Relaxed structures from a DFT study of Te on P's site at the P core of the 30° Shockley partial in InP (F-43m)

They can include metastable forms and reference structures, such as a clean host or a free molecule. Learned potentials proposed many of the starting structures, and made any amorphous part.

The defect in the dipole's cell (In288P287Te, charge +1), relaxed in r2SCAN:
576
Lattice="22.3452 -20.4671 0.9988 21.172 20.4671 -0.9253 0 0 16.707" pbc="T T T"
P 13.006 9.799 -0.408
In 27.551 7.213 -0.256
P 27.512 9.772 -0.256
In 15.437 10.638 -0.276
In 29.908 10.634 -0.34
P 17.901 6.394 -0.229
P 25.144 6.372 -0.196
In 20.321 7.231 -0.193
P 20.285 9.785 -0.207
In 22.698 10.628 -0.202
P 15.464 13.197 -0.249
P 22.695 13.186 -0.16
In 17.888 14.045 -0.171
In 25.098 14.032 -0.197
In 25.223 3.817 -0.137
P 17.959 16.601 -0.075
P 25.126 16.593 -0.108
In 20.379 17.47 -0.052
In 22.948 0.415 0.02
In 15.898 0.45 0.008
P 13.547 -0.471 0.087
In 27.999 -2.978 0.233
In 13.558 -3.035 0.295
P 30.529 -7.226 0.39
P 32.974 -3.74 0.368
In 11.184 -6.595 0.47
In 32.948 -6.318 0.482
P 11.224 -4.063 0.468
P 8.737 -7.286 0.624
In 6.34 -3.012 0.742
In 35.413 -2.926 0.85
P 6.386 -0.432 0.869
In 4.03 0.469 0.982
P 42.956 -0.44 1.105
In 40.56 0.426 1.171
P 4.402 3.002 1.25
P 35.617 -0.395 1.283
In 6.84 3.866 1.287
P 6.917 6.411 1.417
In 35.925 3.883 1.521
Te 9.981 -0.597 1.645
P 35.97 6.435 1.56
In 9.36 7.214 1.614
P 11.928 2.976 1.721
P 33.521 3.127 1.691
In 31.147 7.282 1.704
P 31.13 9.831 1.733
In 11.795 10.679 1.664
In 14.349 3.877 1.841
P 14.257 6.418 1.763
P 28.763 6.385 1.828
P 16.658 9.799 1.823
In 26.305 10.608 1.841
P 19.189 2.977 1.95
In 28.828 3.823 1.888
P 21.525 6.376 1.903
In 16.687 7.247 1.85
In 23.937 7.217 1.893
P 23.897 9.773 1.884
In 19.078 10.639 1.881
P 19.09 13.195 1.921
P 26.283 13.166 1.88
In 21.502 14.045 1.938
P 31.263 -0.453 1.978
P 26.429 2.969 1.956
In 21.604 3.822 1.966
P 21.558 16.603 2.033
In 23.963 17.47 2.005
P 24.179 -0.442 2.105
In 19.36 0.429 2.126
In 26.58 0.415 2.069
P 16.954 -0.426 2.173
In 12.536 0.543 2.159
P 19.527 -17.483 2.301
In 21.93 -16.617 2.254
P 22.005 -14.06 2.337
In 24.417 -13.206 2.342
In 21.998 -6.392 2.337
P 21.931 -3.837 2.258
In 17.117 -2.98 2.292
In 24.346 -2.992 2.267
In 33.506 0.66 2.333
In 17.2 -13.195 2.399
P 17.203 -10.639 2.426
P 24.445 -10.649 2.371
In 19.611 -9.795 2.375
In 26.864 -9.801 2.415
P 19.586 -7.239 2.355
P 26.856 -7.244 2.383
In 14.758 -6.416 2.444
P 14.719 -3.853 2.398
P 29.233 -3.838 2.354
In 31.652 -2.95 2.393
In 29.278 -6.393 2.458
In 9.957 -3.381 2.538
P 31.728 -10.682 2.56
In 12.376 -9.83 2.566
P 12.358 -7.273 2.606
P 34.162 -7.216 2.599
In 7.509 -6.483 2.724
In 36.596 -6.396 2.828
P 7.514 -3.92 2.794
P 36.655 -3.839 2.921
In 7.5 0.56 2.932
In 39.1 -3.008 3.02
P 2.969 -0.436 3.105
P 39.367 -0.46 3.241
In 0.574 0.437 3.165
In 36.976 0.373 3.352
P 8.109 2.989 3.385
P 37.098 2.957 3.573
P 10.58 6.309 3.728
In 34.775 7.262 3.665
In 10.607 3.729 3.762
In 32.379 3.984 3.806
P 32.345 6.514 3.796
In 13 7.221 3.837
P 13.003 9.791 3.772
In 29.925 10.645 3.836
In 27.557 7.23 3.918
P 27.523 9.788 3.921
In 15.431 10.641 3.903
P 15.452 13.202 3.93
P 15.539 2.974 3.968
P 30.036 2.967 3.963
In 17.97 3.825 4.025
In 25.222 3.821 4.036
P 17.892 6.379 3.951
P 25.152 6.377 3.978
In 20.313 7.224 3.986
P 20.284 9.781 3.97
In 22.698 10.628 3.977
P 22.704 13.188 4.017
In 17.876 14.043 4.012
In 25.111 14.039 3.987
In 30.123 0.387 4.106
P 22.818 2.97 4.061
P 17.937 16.599 4.116
P 25.165 16.604 4.068
In 20.354 17.465 4.131
P 27.733 -0.452 4.195
P 20.588 -0.438 4.201
In 22.983 0.419 4.184
P 23.126 -17.474 4.34
In 25.54 -16.605 4.345
In 20.727 -2.989 4.342
In 15.72 0.432 4.252
In 18.314 -16.629 4.398
P 25.626 -14.052 4.435
In 20.794 -13.209 4.431
P 23.209 -7.243 4.433
In 18.384 -6.397 4.446
P 18.323 -3.842 4.374
P 25.565 -3.846 4.375
In 27.985 -2.993 4.417
P 13.273 -0.435 4.393
P 18.389 -14.066 4.474
In 28.045 -13.197 4.501
P 20.814 -10.649 4.462
P 28.089 -10.639 4.516
In 16.004 -9.805 4.526
In 23.227 -9.799 4.456
P 15.979 -7.25 4.516
In 25.628 -6.4 4.46
P 32.988 -3.728 4.541
In 13.507 -2.995 4.467
P 13.604 -10.659 4.622
In 30.518 -9.791 4.628
P 30.533 -7.221 4.566
In 11.131 -6.411 4.695
In 32.952 -6.309 4.658
P 11.099 -3.81 4.74
P 8.733 -7.264 4.803
In 6.402 -3.029 4.935
In 35.453 -2.969 5.021
P 6.654 -0.462 5.091
In 33.593 0.653 5.131
In 4.218 0.437 5.18
P 42.876 -0.443 5.296
In 40.484 0.429 5.374
P 4.43 2.988 5.422
P 35.838 -0.472 5.485
In 6.857 3.851 5.486
P 6.925 6.402 5.59
In 35.952 3.891 5.678
P 35.979 6.44 5.74
In 9.362 7.215 5.787
In 11.794 10.681 5.84
P 11.847 2.89 5.931
P 33.565 3.104 5.863
P 14.231 6.363 5.944
In 31.14 7.29 5.903
P 31.129 9.836 5.917
In 14.286 3.802 6.031
In 28.816 3.828 6.03
P 28.757 6.388 6.001
In 16.661 7.221 6.025
P 16.647 9.779 5.997
In 26.308 10.614 6.018
P 19.199 2.977 6.125
P 26.419 2.969 6.129
In 21.612 3.823 6.142
P 21.529 6.377 6.078
In 23.941 7.219 6.067
P 23.901 9.775 6.061
In 19.069 10.626 6.056
P 19.088 13.184 6.094
P 26.295 13.171 6.063
In 21.5 14.04 6.111
P 31.47 -0.382 6.18
P 21.559 16.599 6.2
In 23.963 17.47 6.172
P 16.997 -0.441 6.292
P 24.152 -0.446 6.297
In 19.389 0.429 6.269
In 26.543 0.415 6.269
In 21.916 -16.613 6.433
P 21.929 -3.84 6.444
In 24.342 -2.995 6.449
P 19.509 -17.48 6.478
P 21.999 -14.056 6.515
In 24.41 -13.196 6.522
P 24.446 -10.64 6.547
P 19.585 -7.238 6.539
In 21.997 -6.395 6.518
P 14.721 -3.861 6.535
P 29.259 -3.815 6.528
In 17.116 -2.995 6.454
In 17.207 -13.192 6.576
P 17.206 -10.637 6.611
In 19.613 -9.794 6.556
In 26.866 -9.792 6.596
P 26.866 -7.233 6.56
In 14.77 -6.419 6.605
In 29.29 -6.376 6.634
In 31.681 -2.905 6.568
In 12.102 0.413 6.571
P 31.728 -10.681 6.734
In 12.381 -9.848 6.709
P 12.377 -7.299 6.717
P 34.159 -7.215 6.776
In 7.523 -6.466 6.914
In 9.913 -3.106 6.936
In 36.592 -6.4 7.018
P 7.521 -3.914 7.013
P 36.642 -3.844 7.129
In 39.078 -2.993 7.21
P 2.968 -0.434 7.225
In 0.578 0.44 7.293
In 7.672 0.471 7.274
P 39.305 -0.442 7.463
In 36.913 0.452 7.607
P 8.086 2.983 7.584
P 9.924 -0.626 7.742
P 37.098 3.007 7.763
In 34.764 7.267 7.843
In 10.56 3.758 7.944
P 10.575 6.331 7.906
P 13.005 9.793 7.947
In 32.365 3.899 7.954
P 32.353 6.454 7.963
In 12.999 7.224 8.01
In 29.908 10.634 8.017
P 15.561 2.977 8.139
P 29.999 3 8.129
P 17.897 6.389 8.124
In 27.551 7.215 8.099
P 20.283 9.782 8.147
P 27.513 9.773 8.099
In 15.434 10.634 8.079
P 15.462 13.193 8.106
In 30.179 0.452 8.21
P 22.817 2.968 8.242
In 17.978 3.84 8.194
In 25.224 3.818 8.217
P 25.144 6.373 8.158
In 20.317 7.228 8.161
In 22.697 10.626 8.152
P 22.695 13.183 8.194
In 17.885 14.042 8.184
In 25.099 14.03 8.161
P 25.123 16.588 8.248
P 27.786 -0.435 8.341
P 17.955 16.598 8.28
In 20.374 17.468 8.305
P 20.55 -0.434 8.391
In 15.868 0.446 8.382
In 22.954 0.415 8.374
P 23.128 -17.473 8.508
In 25.546 -16.606 8.511
P 25.578 -3.837 8.55
In 20.713 -2.986 8.521
P 13.529 -0.484 8.481
In 18.326 -16.619 8.585
P 25.627 -14.052 8.604
In 20.798 -13.205 8.612
P 20.82 -10.647 8.64
In 23.232 -9.796 8.636
P 23.217 -7.24 8.61
In 18.372 -6.395 8.627
In 25.635 -6.392 8.636
P 18.305 -3.837 8.557
In 13.553 -3.04 8.643
In 27.999 -2.979 8.586
P 18.393 -14.059 8.655
In 28.051 -13.208 8.676
P 28.089 -10.647 8.692
In 15.99 -9.803 8.705
P 15.964 -7.244 8.699
P 30.528 -7.225 8.743
P 32.973 -3.74 8.721
P 13.582 -10.643 8.803
In 30.516 -9.796 8.804
In 11.176 -6.578 8.841
In 32.948 -6.317 8.836
P 11.231 -4.059 8.849
P 8.737 -7.288 8.981
In 6.335 -3.008 9.106
In 35.412 -2.926 9.204
P 6.381 -0.444 9.249
In 4.047 0.477 9.363
P 42.942 -0.442 9.466
In 40.551 0.427 9.527
P 35.616 -0.395 9.635
P 4.403 3.009 9.606
In 6.852 3.844 9.668
P 6.92 6.397 9.777
In 35.926 3.881 9.875
P 35.972 6.432 9.915
P 9.975 -0.638 9.987
P 33.52 3.126 10.044
In 9.357 7.217 9.969
In 11.795 10.679 10.016
P 11.897 2.925 10.064
P 14.247 6.387 10.114
In 31.147 7.281 10.058
P 31.131 9.829 10.087
In 14.31 3.833 10.193
In 28.829 3.823 10.242
P 28.763 6.385 10.181
In 16.674 7.233 10.203
In 23.939 7.222 10.246
P 16.653 9.788 10.177
P 23.903 9.779 10.237
In 19.074 10.633 10.234
In 26.311 10.622 10.194
P 26.303 13.18 10.232
P 31.262 -0.454 10.332
P 19.19 2.977 10.302
P 26.43 2.969 10.309
In 21.604 3.823 10.319
P 21.527 6.378 10.255
P 19.088 13.191 10.275
In 21.501 14.042 10.292
In 26.582 0.415 10.423
P 21.557 16.6 10.387
In 23.963 17.467 10.359
P 16.962 -0.43 10.523
P 24.183 -0.442 10.46
In 12.248 0.415 10.475
In 19.362 0.429 10.479
In 21.927 -16.616 10.61
P 21.933 -3.839 10.614
In 17.113 -2.984 10.646
In 24.347 -2.992 10.621
P 19.524 -17.482 10.656
P 22.003 -14.059 10.692
In 24.416 -13.205 10.699
P 24.444 -10.648 10.726
In 19.612 -9.796 10.73
P 19.588 -7.24 10.711
P 26.856 -7.244 10.737
In 22 -6.393 10.691
P 29.232 -3.838 10.708
In 31.652 -2.95 10.746
In 33.506 0.66 10.687
In 17.2 -13.196 10.753
P 17.205 -10.64 10.782
In 26.863 -9.8 10.772
In 14.76 -6.414 10.797
In 29.278 -6.393 10.812
P 14.718 -3.855 10.752
In 9.959 -3.108 10.824
P 31.727 -10.679 10.913
In 12.379 -9.836 10.918
P 12.366 -7.285 10.955
P 34.161 -7.216 10.952
In 7.529 -6.441 11.075
P 7.558 -3.886 11.138
In 36.595 -6.397 11.182
In 7.821 0.436 11.166
P 36.653 -3.839 11.275
In 39.098 -3.008 11.375
P 2.954 -0.44 11.458
In 0.566 0.44 11.52
P 39.362 -0.46 11.597
In 36.972 0.373 11.707
P 8.138 2.933 11.734
P 37.096 2.956 11.928
In 34.776 7.26 12.019
In 10.595 3.74 12.085
P 10.587 6.318 12.078
P 13.006 9.792 12.124
In 32.379 3.984 12.16
P 32.345 6.513 12.15
In 13.005 7.223 12.183
In 29.924 10.65 12.186
P 15.537 2.976 12.316
P 30.036 2.966 12.317
P 17.892 6.379 12.302
P 25.152 6.379 12.331
In 20.313 7.225 12.338
In 27.557 7.233 12.27
P 20.286 9.782 12.323
P 27.523 9.79 12.273
In 15.432 10.642 12.254
In 22.7 10.631 12.329
P 15.453 13.203 12.282
In 25.118 14.046 12.333
P 22.819 2.971 12.414
In 17.966 3.824 12.375
In 25.222 3.822 12.389
P 22.711 13.192 12.369
In 17.877 14.043 12.365
P 25.181 16.61 12.418
P 27.733 -0.452 12.55
In 22.986 0.42 12.537
In 30.123 0.387 12.46
P 17.938 16.599 12.469
In 20.355 17.464 12.484
P 20.592 -0.438 12.552
In 15.691 0.433 12.568
P 23.126 -17.472 12.695
In 25.543 -16.605 12.7
P 18.322 -3.842 12.729
P 25.566 -3.845 12.729
In 20.726 -2.99 12.696
P 13.258 -0.446 12.679
In 18.312 -16.628 12.753
P 18.388 -14.066 12.829
P 25.627 -14.051 12.79
In 20.794 -13.208 12.786
P 20.813 -10.649 12.817
In 23.226 -9.799 12.811
P 23.209 -7.242 12.788
In 18.383 -6.397 12.8
In 25.628 -6.399 12.814
In 13.49 -2.999 12.818
In 27.986 -2.993 12.771
In 28.049 -13.2 12.855
P 28.09 -10.641 12.87
In 16.004 -9.804 12.88
P 15.979 -7.249 12.871
P 30.532 -7.22 12.92
P 32.988 -3.728 12.895
P 13.606 -10.663 12.975
In 30.518 -9.791 12.982
In 11.12 -6.391 13.011
In 32.952 -6.309 13.011
P 11.076 -3.799 13.014
P 8.731 -7.26 13.153
In 6.417 -3.001 13.26
P 6.703 -0.437 13.343
In 35.453 -2.969 13.375
In 4.263 0.438 13.484
In 33.592 0.653 13.486
P 42.871 -0.443 13.65
In 40.481 0.43 13.729
P 35.837 -0.472 13.841
P 4.443 2.987 13.771
In 6.879 3.83 13.812
P 6.933 6.387 13.938
In 35.951 3.892 14.033
P 35.978 6.441 14.097
In 9.365 7.214 14.136
P 33.564 3.104 14.218
In 11.795 10.682 14.19
P 11.863 2.914 14.262
P 14.238 6.375 14.295
In 31.14 7.292 14.256
P 16.651 9.785 14.349
P 31.128 9.838 14.267
In 14.299 3.817 14.378
In 28.816 3.829 14.383
P 21.53 6.378 14.43
P 28.757 6.389 14.353
In 16.668 7.227 14.377
In 23.942 7.219 14.419
P 23.901 9.776 14.413
In 19.073 10.63 14.409
In 26.308 10.614 14.37
P 19.091 13.187 14.446
P 26.293 13.172 14.414
P 31.469 -0.382 14.535
P 19.198 2.978 14.475
P 26.419 2.969 14.482
In 21.611 3.824 14.494
In 21.504 14.043 14.461
In 23.972 17.473 14.514
P 16.99 -0.437 14.614
In 19.384 0.429 14.613
In 26.542 0.416 14.624
P 21.567 16.602 14.551
P 24.151 -0.445 14.652
P 19.509 -17.48 14.832
In 21.916 -16.613 14.787
P 21.928 -3.839 14.798
In 17.11 -2.99 14.803
In 24.342 -2.994 14.803
In 12.165 0.436 14.835
P 21.999 -14.056 14.869
In 17.207 -13.191 14.93
In 24.41 -13.195 14.875
P 24.446 -10.64 14.902
In 19.613 -9.794 14.911
In 26.866 -9.79 14.948
P 19.584 -7.237 14.894
P 26.866 -7.232 14.913
In 21.996 -6.394 14.872
P 14.711 -3.856 14.888
P 29.26 -3.815 14.882
In 31.681 -2.905 14.922
P 17.205 -10.636 14.965
P 12.367 -7.29 15.042
In 14.764 -6.417 14.956
In 29.291 -6.376 14.988
P 31.73 -10.682 15.088
In 12.378 -9.841 15.055
P 34.159 -7.215 15.128
In 9.922 -3.159 15.215
In 7.519 -6.464 15.262
In 36.593 -6.399 15.371
P 7.517 -3.908 15.353
P 36.643 -3.843 15.482
P 2.988 -0.43 15.537
In 39.079 -2.992 15.563
In 0.592 0.439 15.635
In 7.644 0.482 15.551
P 9.941 -0.629 15.823
P 39.306 -0.441 15.819
P 8.097 2.979 15.935
In 36.914 0.453 15.961
P 37.098 3.007 16.117
In 34.762 7.275 16.196
In 10.575 3.757 16.277
In 32.365 3.901 16.308
P 10.58 6.33 16.259
P 32.353 6.456 16.316
In 13.003 7.231 16.358
P 15.568 2.984 16.491
P 29.999 3.001 16.482
In 17.985 3.844 16.546
In 30.179 0.453 16.564
P 22.815 2.967 16.595
P 20.542 -0.433 16.74
P 27.786 -0.435 16.695
P 23.134 -17.474 16.859
In 18.326 -16.618 16.939
In 25.551 -16.608 16.855
P 18.3 -3.834 16.906
P 25.578 -3.837 16.903
In 20.71 -2.985 16.872
P 18.393 -14.058 17.009
P 25.63 -14.054 16.955
In 20.798 -13.205 16.966
In 28.053 -13.207 17.015
P 20.82 -10.646 16.994
P 28.09 -10.647 17.042
In 23.231 -9.796 16.989
P 23.217 -7.24 16.964
In 18.368 -6.392 16.979
In 25.635 -6.392 16.989
In 15.987 -9.8 17.057
P 15.959 -7.24 17.051
P 13.577 -10.634 17.154
In 30.517 -9.797 17.156
